Relaxed structures from a DFT study of these cases:
- P on Si's site with added H near the interface of Si4O5N2 on Si(001)
- P on Si's site near the interface of Si4O5N2 on Si(001)

They can include metastable forms and reference structures, such as a clean host or a free molecule. Learned potentials proposed many of the starting structures, and made any amorphous part.

A periodic cell (H7N22O54PSi153, charge +2), relaxed in r2SCAN:
237
Lattice="11.5491 0 0 0 11.5491 0 -0.5436 -0.5228 28.8671" pbc="T T T"
O 10.914 7.301 0.176
O 3.306 11.339 0.33
O 0.396 11.361 0.305
Si 10.301 11.425 0.494
Si 2.199 3.559 0.648
Si 9.296 3.851 0.571
O 5.15 6.03 0.594
Si 4.948 11.261 0.619
Si 4.572 7.541 0.652
Si 5.203 3.286 0.823
Si 9.466 7.455 1.005
Si 2.27 7.597 1.005
Si 1.846 11.362 1.118
Si 9.557 1.797 1.808
O 5.543 8.076 1.851
Si 5.47 5.241 2.034
Si 1.789 5.534 2.012
Si 9.547 9.589 1.954
Si 5.488 1.463 2.139
Si 1.834 1.837 2.234
Si 9.372 5.525 2.229
Si 5.529 9.671 2.284
Si 1.814 9.428 2.372
Si 7.584 1.732 3.26
Si 11.346 1.873 3.406
Si 7.385 5.618 3.413
Si 11.4 5.572 3.417
Si 7.613 9.667 3.381
Si 3.643 5.57 3.495
Si 11.333 9.47 3.504
Si 3.695 1.737 3.625
Si 3.681 9.58 3.734
Si 7.492 3.665 4.727
Si 7.491 7.626 4.693
Si 7.578 -0.053 4.812
Si 11.356 -0.087 4.773
Si 11.349 7.512 4.8
Si 3.692 3.7 4.908
Si 11.37 3.72 4.851
Si 3.691 7.523 4.861
Si 3.634 -0.089 5.046
Si 9.399 7.552 6.122
Si 1.657 -0.096 6.243
Si 5.652 -0.106 6.21
Si 9.471 -0.089 6.184
Si 1.737 3.703 6.224
Si 5.639 3.69 6.204
Si 9.408 3.727 6.157
Si 1.728 7.551 6.171
Si 5.634 7.572 6.169
Si 5.641 5.645 7.537
Si 9.409 5.659 7.535
Si 1.697 9.49 7.517
Si 5.609 9.497 7.535
Si 9.435 9.495 7.498
Si 1.712 1.801 7.597
Si 5.62 1.786 7.578
Si 9.447 1.815 7.554
Si 1.733 5.648 7.564
Si 3.638 9.516 8.846
Si 3.671 1.788 8.896
Si 7.53 1.79 8.927
Si 11.353 1.811 8.941
Si 3.689 5.65 8.894
Si 7.52 5.658 8.942
Si 11.347 5.66 8.918
Si 7.526 9.508 8.895
Si 11.348 9.502 8.887
Si 3.647 -0.141 10.243
Si 3.673 3.703 10.248
Si 3.647 7.617 10.225
Si 7.53 -0.136 10.292
Si 11.345 -0.138 10.281
Si -0.192 3.724 10.281
Si 7.515 3.71 10.264
Si -0.185 7.617 10.271
Si 7.519 7.612 10.279
Si 1.745 -0.092 11.629
Si 5.556 -0.083 11.609
Si 1.755 3.697 11.614
Si 5.59 3.723 11.611
Si 9.425 3.663 11.61
Si 1.756 7.572 11.645
Si 9.451 7.618 11.627
Si 5.549 7.676 11.599
Si 9.444 -0.141 11.677
Si 9.47 5.628 12.842
Si 5.538 5.72 12.854
Si 1.712 1.798 13.039
Si 5.561 1.803 13.004
Si 9.425 1.776 13.044
Si 1.727 5.608 12.967
Si 1.736 9.535 12.999
Si 5.654 9.593 13.038
Si 9.438 9.503 13.067
Si 7.511 5.785 14.051
Si -0.232 5.436 14.26
Si 3.68 5.618 14.288
P 3.697 9.801 14.275
Si -0.207 1.71 14.429
Si 7.471 1.729 14.381
Si 3.651 1.852 14.391
Si -0.161 9.433 14.429
Si 7.543 9.644 14.543
H 3.699 8.614 15.223
Si 7.32 3.864 15.284
Si -0.143 7.359 15.534
Si 7.526 7.554 15.598
Si -0.206 -0.22 15.815
Si 3.719 -0.016 15.807
Si 11.242 3.597 15.83
Si 3.575 3.786 15.766
Si 7.625 -0.003 16.069
Si 3.713 7.061 16.145
Si 9.043 3.856 16.77
Si 5.604 4.391 16.81
Si 9.477 7.08 16.813
Si 1.722 0.124 17.046
H 1.775 1.625 17.036
Si 1.567 6.809 17.034
Si 5.861 6.751 17.02
Si 1.645 4.304 17.096
Si 5.598 -0.074 17.319
N 9.284 5.421 17.432
Si 9.676 -0.052 17.506
O 8.286 2.742 17.779
O 5.326 10.066 18.167
O 6.014 3.904 18.347
O 1.302 7.829 18.281
N 5.642 1.303 18.43
N 9.776 7.618 18.439
O 10.238 1.11 18.542
O 9.467 10.21 18.466
Si 6.893 2.561 18.621
O 1.964 3.645 18.558
O 6.334 6.899 18.559
Si 9.712 5.988 18.98
Si 1.84 -0.09 19.401
O 11.153 5.431 19.469
O 3.398 8.633 19.538
Si 9.388 8.921 19.452
Si 4.417 9.901 19.541
N 3.558 -0.138 19.604
Si 1.793 8.349 19.737
Si 4.535 1.283 19.812
N 1.04 1.446 19.964
Si 7.167 7.026 19.957
N 7.801 8.639 20.033
Si 10.857 1.302 20.058
O 7.4 2.285 20.115
Si 1.92 2.996 20.057
N 1.185 9.967 20.097
N 8.505 5.891 20.157
N 3.484 2.488 20.578
O 1.371 7.067 20.714
O 7.555 -0.328 20.8
O 10.375 9.004 20.784
O 5.411 9.672 20.787
O 10.581 -0.034 20.91
O 10.143 2.489 20.901
Si 0.449 5.67 20.85
O 1.325 4.257 20.981
H 6.145 6.806 20.978
Si 7.011 9.722 21.085
Si -0.113 10.182 21.222
Si 7.052 1.154 21.253
N 5.37 1.124 21.352
Si 9.024 5.622 21.776
H 2.91 0.492 22.097
Si 3.886 1.586 22.097
N 10.757 5.844 22.052
O 8.617 4.133 22.247
Si 9.257 2.654 22.283
O 8.007 1.623 22.464
O 8.101 6.697 22.558
O 7.305 9.261 22.615
O 0.526 10.389 22.698
Si 7.227 7.807 23.34
O 5.641 7.419 23.376
O 10.197 2.433 23.563
O 3.954 2.04 23.654
Si 10.97 6.156 23.745
H 1.199 4.656 23.799
O 10.813 7.743 24.079
Si 1.011 10.898 24.195
N 0.87 5.456 24.326
O 3.228 8.096 24.342
O 2.524 -0.068 24.377
H 7.08 4.366 24.355
O 9.641 5.533 24.459
O 0.071 0.568 24.666
Si 4.705 7.511 24.697
Si 3.586 1.038 24.933
N 7.841 7.746 24.934
Si 10.492 1.676 24.96
N 0.88 9.488 25.141
N 7.108 4.953 25.177
Si 8.385 6.08 25.334
O 4.924 0.275 25.428
O 4.596 6.028 25.382
Si 10.907 8.758 25.353
O 9.792 9.921 25.426
O 9.205 0.929 25.599
Si 2.201 8.508 25.552
N 5.381 8.621 25.826
O 10.985 2.81 25.985
Si 1.356 5.555 25.983
Si 7.062 8.833 26.045
N 7.276 10.554 26.026
O 3.03 1.953 26.142
Si 5.73 5.147 26.173
O 1.812 7.084 26.225
Si 8.902 11.021 26.238
O 2.481 4.474 26.41
Si 5.942 -0.076 26.659
O 10.877 7.921 26.73
O 2.963 9.388 26.663
N 5.1 3.672 26.797
Si 3.407 3.289 27.019
N 0.012 5.266 27.028
N 8.873 6.152 26.957
Si 4.458 9.108 27.175
O 6.503 1.301 27.308
Si -0.393 3.627 27.36
O 6.291 6.038 27.423
Si 10.46 6.517 27.438
O 7.457 8.385 27.562
O 9.23 11.02 27.832
Si 6.088 2.757 27.925
N 5.105 10.547 27.886
Si 7.624 6.797 27.953
O 0.729 2.828 28.195
O 4.383 7.9 28.23
O 9.905 3.61 28.35
O 7.437 3.459 28.474
H 1.203 7.329 28.521
N 3.196 2.987 28.736

A periodic cell (H7N22O54PSi153, charge +2), relaxed in r2SCAN:
237
Lattice="11.5491 0 0 0 11.5491 0 -0.5436 -0.5228 28.8671" pbc="T T T"
O 10.906 7.299 0.176
O 3.305 11.333 0.329
O 0.395 11.355 0.303
Si 10.301 11.422 0.496
Si 9.291 3.85 0.578
O 5.151 6.027 0.596
Si 4.946 11.257 0.624
Si 2.195 3.557 0.65
Si 4.571 7.538 0.656
Si 5.199 3.286 0.825
Si 9.46 7.452 1.01
Si 2.269 7.591 1.011
Si 1.845 11.355 1.12
Si 9.558 1.793 1.81
O 5.545 8.073 1.852
Si 5.47 5.238 2.038
Si 1.788 5.529 2.016
Si 9.548 9.586 1.957
Si 5.487 1.461 2.137
Si 1.834 1.831 2.232
Si 9.37 5.521 2.236
Si 5.532 9.668 2.285
Si 1.817 9.425 2.375
Si 7.584 1.727 3.262
Si 11.348 1.867 3.408
Si 7.384 5.612 3.422
Si 11.399 5.564 3.424
Si 7.615 9.66 3.385
Si 3.643 5.566 3.5
Si 11.336 9.462 3.507
Si 3.696 1.731 3.626
Si 3.686 9.574 3.737
Si 7.497 3.656 4.734
Si 7.496 7.619 4.7
Si 7.582 -0.059 4.814
Si 11.353 7.506 4.804
Si 11.36 11.455 4.775
Si 3.696 3.693 4.909
Si 11.374 3.71 4.857
Si 3.697 7.519 4.867
Si 3.639 11.456 5.047
Si 9.406 7.542 6.128
Si 1.664 -0.104 6.245
Si 5.657 -0.113 6.213
Si 9.477 -0.098 6.187
Si 1.743 3.692 6.229
Si 5.642 3.68 6.208
Si 9.413 3.71 6.168
Si 1.733 7.542 6.177
Si 5.64 7.564 6.177
Si 5.651 5.634 7.543
Si 9.421 5.647 7.54
Si 1.706 9.485 7.522
Si 5.619 9.491 7.541
Si 9.444 9.487 7.502
Si 1.722 1.79 7.603
Si 5.628 1.776 7.585
Si 9.456 1.796 7.571
Si 1.743 5.639 7.568
Si 3.68 1.771 8.905
Si 7.534 1.769 8.941
Si 3.699 5.642 8.899
Si 7.532 5.643 8.945
Si 11.359 5.647 8.923
Si 3.648 9.507 8.852
Si 7.538 9.5 8.9
Si 11.358 9.496 8.893
Si 11.37 1.79 8.957
Si 3.689 3.692 10.247
Si 3.657 7.61 10.232
Si -0.177 -0.158 10.306
Si 3.662 -0.155 10.258
Si 7.532 -0.155 10.316
Si -0.175 3.709 10.287
Si 7.542 3.694 10.269
Si -0.174 7.609 10.27
Si 7.526 7.6 10.275
Si 5.556 -0.135 11.646
Si 1.774 3.685 11.616
Si 5.612 3.718 11.601
Si 9.45 3.651 11.627
Si 1.761 7.562 11.648
Si 9.457 7.604 11.615
Si 5.564 7.663 11.6
Si 1.779 -0.147 11.669
Si 9.461 -0.141 11.684
Si 9.487 5.624 12.846
Si 5.551 5.709 12.847
Si 1.743 1.777 13.031
Si 5.616 1.791 12.979
Si 1.749 5.599 12.962
Si 9.431 9.492 13.043
Si 9.466 1.765 13.073
Si 1.779 9.485 13.059
Si 5.621 9.545 13.095
Si 7.524 5.794 14.043
Si 3.701 1.903 14.344
Si -0.21 5.455 14.256
Si 3.695 5.696 14.286
Si 7.497 1.752 14.392
Si -0.181 9.409 14.395
Si -0.145 1.742 14.462
P 3.706 9.471 14.5
Si 7.554 9.629 14.531
Si 7.331 3.887 15.295
Si -0.134 7.371 15.55
Si 3.955 -0.036 15.647
Si 7.541 7.557 15.601
Si -0.257 -0.239 15.781
Si 3.617 3.842 15.757
Si -0.269 3.638 15.852
Si 3.732 7.47 15.895
Si 7.641 -0.004 16.054
H 2.673 0.468 16.573
Si 9.061 3.871 16.767
Si 5.623 4.464 16.81
Si 9.485 7.091 16.807
Si 5.803 6.825 16.967
Si 1.66 6.893 16.969
H 2.257 9.764 16.978
Si 1.701 4.36 17.076
Si 1.554 11.062 17.18
Si 5.651 -0.062 17.35
N 9.289 5.435 17.43
Si 9.657 -0.041 17.509
O 8.294 2.759 17.779
O 5.336 10.088 18.186
O 6.025 3.948 18.348
O 1.341 7.8 18.299
N 5.642 1.333 18.421
N 9.775 7.635 18.437
O 10.242 1.12 18.533
O 1.974 3.616 18.519
O 6.285 6.973 18.521
O 9.468 10.225 18.476
Si 6.897 2.601 18.615
Si 9.703 6.005 18.975
Si 1.827 -0.079 19.483
O 11.142 5.444 19.468
Si 9.372 8.928 19.451
N 3.548 -0.118 19.575
O 3.405 8.646 19.565
Si 4.416 9.916 19.554
Si 4.533 1.307 19.801
Si 1.805 8.337 19.756
Si 7.133 7.047 19.917
N 1.036 1.457 19.957
Si 1.921 3.015 20.035
N 7.782 8.656 20.023
Si 10.848 1.31 20.054
O 7.392 2.304 20.11
N 8.482 5.912 20.138
N 1.189 9.957 20.145
N 3.478 2.5 20.57
O 1.367 7.069 20.736
O 7.553 -0.313 20.796
Si 0.435 5.677 20.849
O 10.353 9.009 20.791
O 5.404 9.706 20.804
O 10.583 -0.031 20.898
O 10.138 2.492 20.901
H 6.121 6.814 20.945
O 1.32 4.266 20.956
Si 7.008 9.737 21.088
Si 7.047 1.169 21.246
Si -0.136 10.176 21.244
N 5.362 1.135 21.338
Si 9.003 5.638 21.759
N 10.741 5.851 22.046
H 2.904 0.499 22.08
Si 3.881 1.594 22.09
O 8.606 4.143 22.229
Si 9.248 2.667 22.283
O 7.996 1.638 22.46
O 8.084 6.706 22.549
O 7.306 9.273 22.615
O 0.493 10.4 22.717
Si 7.219 7.816 23.34
O 5.631 7.435 23.372
O 3.949 2.038 23.647
O 10.184 2.441 23.564
Si 10.957 6.161 23.742
H 1.163 4.637 23.81
O 10.81 7.747 24.079
Si 0.998 10.908 24.211
N 0.856 5.455 24.321
O 3.22 8.104 24.341
O 2.513 -0.061 24.37
H 7.069 4.372 24.351
O 9.626 5.538 24.451
O 0.064 0.583 24.677
Si 4.697 7.518 24.697
Si 3.58 1.04 24.932
N 7.833 7.751 24.932
Si 10.477 1.686 24.966
N 0.872 9.494 25.149
N 7.098 4.957 25.174
Si 8.375 6.084 25.334
O 4.915 0.274 25.426
O 4.59 6.032 25.377
Si 10.899 8.761 25.356
O 9.785 9.926 25.424
O 9.193 0.932 25.598
Si 2.195 8.511 25.554
N 5.374 8.623 25.829
O 10.966 2.821 25.988
Si 1.346 5.556 25.98
Si 7.054 8.836 26.047
N 7.269 10.556 26.026
O 3.023 1.959 26.136
Si 5.722 5.151 26.172
O 1.8 7.086 26.216
Si 8.895 11.023 26.241
O 2.473 4.476 26.405
Si 5.933 -0.075 26.661
O 10.866 7.923 26.731
O 2.957 9.388 26.665
N 5.093 3.676 26.797
Si 3.4 3.293 27.02
N 0.005 5.269 27.028
N 8.865 6.154 26.956
Si 4.452 9.108 27.18
O 6.492 1.305 27.304
Si -0.399 3.632 27.367
O 6.284 6.042 27.42
Si 10.453 6.519 27.44
O 7.453 8.386 27.563
O 9.228 11.02 27.832
Si 6.082 2.76 27.927
N 5.1 10.546 27.887
Si 7.617 6.798 27.956
O 0.726 2.83 28.193
O 4.377 7.898 28.232
O 9.903 3.618 28.361
O 7.436 3.455 28.473
H 1.203 7.32 28.526
N 3.191 2.987 28.735

A periodic cell (H7N22O54PSi153, charge +2), relaxed in r2SCAN:
237
Lattice="11.5491 0 0 0 11.5491 0 -0.5436 -0.5228 28.8671" pbc="T T T"
O 10.906 7.296 0.169
O 0.397 11.344 0.29
O 3.306 11.32 0.316
Si 10.303 11.413 0.487
Si 2.197 3.544 0.641
Si 9.293 3.842 0.577
O 5.153 6.017 0.585
Si 4.571 7.527 0.646
Si 4.947 11.247 0.62
Si 5.205 3.276 0.82
Si 9.46 7.444 1.007
Si 2.27 7.579 1.006
Si 1.847 11.343 1.11
Si 9.558 1.782 1.803
O 5.553 8.065 1.832
Si 5.47 5.23 2.03
Si 1.787 5.515 2.007
Si 9.547 9.579 1.951
Si 5.489 1.451 2.13
Si 1.834 1.819 2.223
Si 9.367 5.513 2.233
Si 5.533 9.657 2.278
Si 1.816 9.415 2.369
Si 7.585 1.716 3.256
Si 11.35 1.855 3.401
Si 7.382 5.603 3.418
Si 11.399 5.553 3.418
Si 7.614 9.651 3.381
Si 3.643 5.554 3.492
Si 11.335 9.451 3.501
Si 3.696 1.72 3.618
Si 3.686 9.561 3.728
Si 7.497 3.645 4.729
Si 7.495 7.61 4.696
Si 7.582 -0.069 4.81
Si 11.351 7.494 4.799
Si 11.36 11.444 4.77
Si 3.696 3.682 4.902
Si 11.373 3.698 4.851
Si 3.696 7.507 4.86
Si 3.64 11.444 5.038
Si 9.404 7.529 6.126
Si 9.476 -0.109 6.183
Si 1.743 3.679 6.222
Si 5.641 3.668 6.202
Si 9.413 3.697 6.163
Si 1.732 7.531 6.17
Si 5.638 7.554 6.172
Si 1.665 11.433 6.237
Si 5.656 11.425 6.208
Si 5.65 5.623 7.536
Si 9.416 5.633 7.537
Si 1.706 9.473 7.516
Si 5.617 9.48 7.535
Si 9.443 9.476 7.498
Si 1.722 1.778 7.596
Si 5.626 1.764 7.58
Si 9.454 1.784 7.568
Si 1.742 5.626 7.561
Si 3.647 9.497 8.847
Si 3.679 1.757 8.9
Si 7.531 1.757 8.938
Si 3.698 5.63 8.893
Si 7.526 5.627 8.943
Si 11.358 5.635 8.916
Si 7.535 9.489 8.896
Si 11.359 9.485 8.888
Si 11.37 1.777 8.95
Si 3.688 3.679 10.24
Si 3.658 7.597 10.224
Si -0.173 -0.17 10.303
Si 3.661 -0.167 10.256
Si 7.524 -0.166 10.314
Si -0.176 3.698 10.278
Si 7.527 3.678 10.271
Si -0.171 7.596 10.263
Si 7.526 7.587 10.269
Si 9.445 3.642 11.613
Si 1.774 3.67 11.606
Si 5.597 3.684 11.612
Si 1.765 7.556 11.642
Si 9.46 7.596 11.607
Si 5.564 7.652 11.595
Si 1.781 -0.158 11.67
Si 5.55 -0.149 11.651
Si 9.458 -0.15 11.672
Si 9.49 5.614 12.835
Si 5.549 5.693 12.832
Si 1.756 5.588 12.947
Si 1.746 1.772 13.026
Si 5.572 1.762 13.008
Si 9.438 9.485 13.034
Si 9.455 1.76 13.056
Si 1.8 9.471 13.063
Si 5.612 9.525 13.095
Si 7.524 5.779 14.027
Si -0.202 5.45 14.244
Si 3.699 5.68 14.276
Si -0.155 1.732 14.431
Si 7.486 1.738 14.374
Si 3.663 1.834 14.399
Si -0.171 9.425 14.383
P 3.719 9.477 14.506
Si 7.556 9.618 14.513
Si 7.333 3.873 15.281
Si -0.128 7.378 15.525
Si 7.543 7.544 15.582
Si 3.622 3.82 15.735
Si -0.212 -0.22 15.774
Si 3.728 -0.07 15.793
Si -0.26 3.622 15.83
Si 3.737 7.472 15.864
Si 7.627 -0.014 16.032
Si 9.071 3.855 16.742
Si 5.623 4.45 16.797
Si 9.493 7.067 16.773
Si 5.805 6.812 16.948
Si 1.669 6.865 16.924
Si 1.717 4.356 17.044
Si 1.736 11.052 16.987
H 1.925 9.579 17.104
Si 5.605 -0.062 17.285
N 9.308 5.416 17.416
Si 9.669 -0.043 17.451
O 8.304 2.75 17.763
O 5.363 10.071 18.152
O 6.033 3.935 18.338
O 1.353 7.713 18.322
N 5.656 1.316 18.408
N 9.797 7.618 18.406
O 9.513 10.225 18.442
O 10.239 1.124 18.491
O 2.019 3.672 18.519
O 6.299 6.975 18.506
Si 6.906 2.587 18.593
Si 9.725 5.992 18.953
Si 1.885 0.005 19.272
Si 9.394 8.921 19.391
O 11.163 5.436 19.469
Si 4.465 9.9 19.51
N 3.574 -0.141 19.577
O 3.458 8.606 19.57
Si 1.894 8.189 19.741
Si 4.569 1.292 19.787
N 1.067 1.469 19.863
Si 7.159 7.043 19.89
Si 10.876 1.321 19.982
Si 1.959 3.02 20.007
N 7.822 8.653 20.003
O 7.407 2.295 20.093
N 8.505 5.909 20.122
N 1.36 9.921 20.3
N 3.5 2.479 20.556
O 10.432 9 20.709
O 7.587 -0.323 20.786
O 10.644 -0.041 20.816
O 1.439 6.994 20.767
O 5.434 9.698 20.777
O 10.18 2.471 20.882
Si 0.445 5.627 20.857
H 6.153 6.828 20.929
O 1.326 4.222 20.968
H 2.068 10.068 21.034
Si 7.04 9.727 21.067
Si 7.073 1.16 21.226
N 5.387 1.116 21.331
Si -0.151 10.177 21.266
Si 9.016 5.628 21.742
N 10.755 5.84 22.042
H 2.929 0.477 22.067
Si 3.905 1.578 22.074
O 8.635 4.127 22.203
Si 9.28 2.652 22.26
O 8.03 1.622 22.438
O 8.094 6.687 22.541
O 7.329 9.255 22.593
O 0.488 10.415 22.723
Si 7.228 7.802 23.327
O 5.637 7.433 23.357
O 10.211 2.426 23.545
O 3.957 2.023 23.63
Si 10.964 6.15 23.74
H 1.16 4.618 23.816
O 10.819 7.742 24.063
Si 0.999 10.913 24.241
H 7.076 4.359 24.342
N 0.863 5.446 24.318
O 3.224 8.097 24.326
O 2.517 -0.066 24.36
O 9.633 5.53 24.446
O 0.069 0.584 24.699
Si 4.704 7.509 24.685
Si 3.59 1.036 24.924
N 7.839 7.741 24.92
Si 10.472 1.687 24.965
N 0.875 9.483 25.141
N 7.103 4.948 25.162
Si 8.379 6.074 25.328
Si 10.899 8.751 25.348
O 4.92 0.263 25.416
O 4.595 6.021 25.359
O 9.792 9.923 25.405
Si 2.203 8.502 25.546
O 9.186 0.924 25.576
N 5.378 8.613 25.818
O 10.945 2.827 25.985
Si 1.351 5.548 25.979
Si 7.058 8.825 26.038
N 7.271 10.545 26.014
O 3.027 1.957 26.12
Si 5.725 5.14 26.162
O 1.806 7.079 26.206
Si 8.896 11.016 26.23
O 2.481 4.47 26.399
O 2.965 9.387 26.646
Si 5.937 -0.086 26.655
O 10.867 7.913 26.719
N 5.098 3.666 26.786
N 8.868 6.144 26.948
Si 3.406 3.286 27.016
N 0.01 5.264 27.024
Si 4.456 9.098 27.173
O 6.495 1.295 27.292
Si -0.397 3.629 27.369
O 6.287 6.036 27.405
Si 10.454 6.51 27.436
O 7.457 8.375 27.551
O 9.236 11.015 27.817
Si 6.088 2.75 27.921
N 5.104 10.535 27.878
Si 7.62 6.787 27.951
O 0.736 2.819 28.174
O 4.368 7.882 28.213
O 9.916 3.62 28.373
O 7.449 3.444 28.454
H 1.205 7.309 28.52
N 3.197 2.975 28.726

A periodic cell (H7N22O54PSi153), relaxed in r2SCAN:
237
Lattice="11.5491 0 0 0 11.5491 0 -0.5436 -0.5228 28.8671" pbc="T T T"
O 10.91 7.294 0.161
O 3.301 11.324 0.317
O 0.393 11.351 0.294
Si 10.298 11.419 0.493
Si 2.195 3.557 0.649
Si 9.297 3.843 0.565
O 5.146 6.022 0.584
Si 4.569 7.533 0.645
Si 4.943 11.251 0.62
Si 5.196 3.282 0.822
Si 9.465 7.447 1.001
Si 2.269 7.586 1.008
Si 1.843 11.35 1.114
Si 9.557 1.788 1.805
O 5.55 8.07 1.831
Si 5.468 5.236 2.031
Si 1.787 5.524 2.016
Si 9.547 9.58 1.954
Si 5.482 1.455 2.129
Si 1.833 1.826 2.227
Si 9.372 5.515 2.224
Si 5.529 9.661 2.28
Si 1.813 9.421 2.372
Si 7.578 1.718 3.257
Si 11.347 1.857 3.406
Si 7.383 5.604 3.411
Si 11.397 5.556 3.423
Si 7.61 9.651 3.383
Si 3.644 5.558 3.499
Si 11.332 9.454 3.507
Si 3.693 1.722 3.624
Si 3.683 9.563 3.732
Si 7.486 3.648 4.726
Si 7.49 7.609 4.699
Si 7.575 -0.068 4.813
Si 11.347 7.497 4.806
Si 11.355 11.446 4.778
Si 3.692 3.684 4.909
Si 11.367 3.701 4.855
Si 3.691 7.51 4.867
Si 3.634 11.445 5.045
Si 9.397 7.531 6.131
Si 9.468 -0.108 6.188
Si 1.737 3.68 6.227
Si 5.636 3.67 6.211
Si 9.399 3.699 6.157
Si 1.727 7.532 6.18
Si 5.633 7.554 6.179
Si 1.66 11.432 6.247
Si 5.65 11.424 6.216
Si 5.639 5.625 7.548
Si 9.405 5.629 7.535
Si 1.699 9.472 7.529
Si 5.607 9.48 7.547
Si 9.435 9.476 7.506
Si 1.713 1.781 7.603
Si 5.616 1.764 7.59
Si 9.442 1.791 7.565
Si 1.734 5.624 7.568
Si 3.667 1.752 8.914
Si 7.525 1.756 8.943
Si 11.354 1.777 8.947
Si 3.686 5.633 8.908
Si 11.342 5.63 8.912
Si 3.639 9.494 8.865
Si 7.527 9.488 8.906
Si 11.347 9.482 8.899
Si 7.52 5.634 8.951
Si 3.627 7.594 10.248
Si -0.176 -0.16 10.3
Si 3.627 -0.167 10.275
Si 7.515 -0.166 10.323
Si -0.184 3.695 10.279
Si 3.673 3.678 10.252
Si 7.516 3.682 10.273
Si -0.179 7.579 10.261
Si 7.518 7.59 10.287
Si 5.534 -0.147 11.65
Si 9.434 3.644 11.612
Si 1.759 3.658 11.625
Si 5.589 3.688 11.621
Si 9.462 7.607 11.621
Si 5.548 7.659 11.604
Si 9.458 -0.159 11.673
Si 1.727 7.596 11.662
Si 1.746 11.333 11.694
Si 9.482 5.614 12.836
Si 5.541 5.696 12.846
Si 1.74 5.599 12.936
Si 1.731 1.739 13.028
Si 5.567 1.763 13.014
Si 9.447 1.757 13.047
Si 1.937 9.455 13.128
Si 5.686 9.537 13.09
Si 9.49 9.493 13.066
Si 7.52 5.772 14.042
Si -0.212 5.441 14.247
Si 3.68 5.669 14.282
Si -0.085 9.42 14.347
Si -0.18 1.704 14.436
Si 7.488 1.723 14.378
Si 3.658 1.812 14.403
Si 7.614 9.626 14.512
P 4.146 9.467 14.841
Si 7.338 3.855 15.287
Si -0.134 7.381 15.507
Si 7.534 7.547 15.585
Si 3.614 3.807 15.742
H 5.362 9.445 15.7
Si -0.186 -0.258 15.787
Si -0.262 3.611 15.829
Si 3.744 -0.046 15.859
Si 3.74 7.41 15.912
Si 7.638 -0.014 16.055
Si 9.075 3.86 16.754
Si 5.632 4.434 16.8
Si 9.49 7.087 16.771
Si 1.652 6.891 16.928
Si 1.728 0.151 17.027
H 1.755 1.651 17.03
Si 5.801 6.781 16.959
Si 1.705 4.369 17.063
Si 5.605 -0.03 17.334
N 9.297 5.431 17.412
Si 9.694 -0.041 17.471
O 8.316 2.769 17.797
O 1.365 7.856 18.232
O 5.377 10.122 18.232
O 6.046 3.953 18.352
N 9.774 7.638 18.413
O 10.261 1.118 18.523
N 5.671 1.349 18.453
O 1.99 3.71 18.549
O 6.299 6.962 18.514
O 9.474 10.241 18.465
Si 6.916 2.607 18.625
Si 9.707 6.01 18.947
Si 1.851 -0.054 19.369
Si 9.388 8.94 19.422
O 11.141 5.449 19.457
N 3.567 -0.099 19.622
O 3.418 8.671 19.56
Si 4.433 9.943 19.565
Si 1.81 8.377 19.692
Si 4.55 1.324 19.807
Si 7.146 7.058 19.895
Si 10.875 1.324 20.032
N 1.054 1.488 19.95
Si 1.931 3.04 20.031
N 7.801 8.665 20.018
O 7.414 2.329 20.131
N 8.494 5.922 20.126
N 1.192 9.992 20.065
N 3.491 2.529 20.578
O 1.363 7.102 20.681
O 7.559 -0.301 20.811
Si 0.45 5.702 20.819
O 10.374 9.027 20.763
O 5.412 9.702 20.829
O 10.607 -0.003 20.907
O 10.153 2.504 20.888
H 6.149 6.831 20.941
O 1.33 4.295 20.972
Si 7.019 9.743 21.077
Si 7.055 1.185 21.249
Si -0.103 10.197 21.185
N 5.374 1.161 21.361
Si 9.019 5.644 21.734
N 10.754 5.869 22.03
H 2.902 0.529 22.093
Si 3.883 1.618 22.085
O 8.63 4.154 22.226
Si 9.264 2.672 22.261
O 8.013 1.646 22.467
O 8.102 6.694 22.559
O 7.326 9.271 22.61
O 0.535 10.38 22.676
Si 7.234 7.816 23.321
O 5.645 7.43 23.365
O 10.196 2.451 23.553
O 3.948 2.056 23.655
H 1.244 4.714 23.745
Si 10.962 6.163 23.72
O 10.802 7.749 24.069
Si 1.01 10.896 24.167
H 7.078 4.378 24.335
N 0.863 5.463 24.309
O 3.228 8.094 24.332
O 2.519 -0.065 24.368
O 9.648 5.536 24.458
O 0.062 0.562 24.638
Si 4.709 7.515 24.685
Si 3.583 1.043 24.92
Si 10.49 1.677 24.939
N 7.838 7.75 24.923
N 0.879 9.488 25.126
N 7.11 4.953 25.166
Si 8.385 6.086 25.319
Si 10.906 8.759 25.341
O 4.917 0.275 25.42
O 4.601 6.028 25.367
O 9.79 9.922 25.425
Si 2.198 8.506 25.54
O 9.206 0.929 25.586
N 5.379 8.621 25.819
O 10.993 2.797 25.977
Si 1.35 5.552 25.965
Si 7.06 8.834 26.035
N 7.273 10.556 26.02
O 3.028 1.952 26.138
Si 5.732 5.146 26.163
O 1.811 7.081 26.213
Si 8.9 11.024 26.233
O 2.478 4.473 26.392
O 2.96 9.386 26.649
Si 5.933 -0.078 26.653
O 10.878 7.919 26.718
N 5.097 3.674 26.79
N 8.869 6.156 26.944
Si 3.402 3.29 27.014
N 0.006 5.261 27.009
Si 4.454 9.104 27.17
O 6.492 1.301 27.3
Si -0.395 3.622 27.349
O 6.292 6.037 27.411
Si 10.458 6.515 27.425
O 7.454 8.384 27.553
O 9.227 11.023 27.826
Si 6.08 2.756 27.924
Si 7.624 6.797 27.947
N 5.1 10.541 27.879
O 0.726 2.832 28.192
O 4.371 7.888 28.214
O 9.894 3.603 28.328
O 7.435 3.451 28.468
H 1.206 7.309 28.521
N 3.19 2.988 28.728
